Calculated properties

formula  symmetry  system  theory  remark  result
Ag3BaGa4PdSr  No. 24  +4.5% uniaxial strain parallel to [001]  PBEsol  -  density of states within about 0.4 eV of the Fermi level 0.532 states/eV per atom; energy relative to the unstrained cell 4.355 meV/atom; uniaxial stress, positive in tension 1.547 GPa
K2RbS6Yb3  No. 12  -  HSE12  doubtful: a missing or small moment may come from starting with too little spin, or none  density of states within about 0.4 eV of the Fermi level 0.491 states/eV per atom
Ni6HfGe4  P-6m2  -  PBEsol  -  density of states within about 0.4 eV of the Fermi level 0.502 states/eV per atom; shear modulus (Hill average) 61.99 GPa; Young's modulus (Hill average) 167.4 GPa; elastic constant C11 254.8 GPa; elastic constant C12 154.9 GPa; elastic constant C13 146.3 GPa
Pt2S6V  No. 148  non-spin-polarized  rVV10  -  density of states within about 0.4 eV of the Fermi level 0.788 states/eV per atom; energy relative to the ferromagnetic start 240.8 meV per V atom
Zr3TaSb2As2  P-6m2  -  r2SCAN  -  density of states within about 0.4 eV of the Fermi level 0.392 states/eV per atom
Mn2FeNi9  P-3m1  -  MS-B86bl  -  density of states within about 0.4 eV of the Fermi level 0.564 states/eV per atom; spin polarisation near the Fermi level -25.69 %; largest spin moment on one atom 3.538 μB
Nb4O5  No. 137  biaxial ε_∥ = +1.2%, (100) plane  MGGAC  -  density of states within about 0.4 eV of the Fermi level 0.297 states/eV per atom
AsMnPd5  No. 123  ↑↑ spin arrangement  SCAN+rVV10  -  density of states within about 0.4 eV of the Fermi level 0.308 states/eV per atom; spin polarisation near the Fermi level 27.20 %; largest spin moment on one atom 4.189 μB
Cu9GeIn2  No. 123  biaxial ε_∥ = +1%, (110) plane  PBEsol  -  density of states within about 0.4 eV of the Fermi level 0.308 states/eV per atom; energy relative to the unstrained cell 1.681 meV/atom; mean in-plane stress, positive in tension 2.202 GPa
As3Ti5  No. 193  -  rev-vdW-DF2  -  density of states within about 0.4 eV of the Fermi level 0.936 states/eV per atom
Cu3NiRu2W2  No. 65  -  r2SCAN  -  density of states within about 0.4 eV of the Fermi level 0.703 states/eV per atom; energy relative to the Fmmm order -3.384 meV/atom
C5GeSi4Sn2  No. 25  -  LDA  -  density of states within about 0.4 eV of the Fermi level 0.066 states/eV per atom
Mn3Sn2Se2  R-3m  no spin  WC  -  density of states within about 0.4 eV of the Fermi level 1.650 states/eV per atom
MnFe15  Pm-3m  -  vdW-DF2  -  density of states within about 0.4 eV of the Fermi level 1.065 states/eV per atom; spin polarisation near the Fermi level 30.35 %; largest spin moment on one atom 2.427 μB
Pt2SiSn  Fdd2  on the lattice of Pt2GeSn  PBEsol  -  density of states within about 0.4 eV of the Fermi level 0.399 states/eV per atom
Co3GeNi3Si5  No. 25  biaxial ε_∥ = -1%, (001) plane  r2SCAN  -  density of states within about 0.4 eV of the Fermi level 0.283 states/eV per atom; spin polarisation near the Fermi level -27.42 %; largest spin moment on one atom 0.664 μB